Formula; Theory; Reciprocal of the direction-averaged inverse hole effective mass [m0]
γ-TeO2; GLLB-SC; 3.874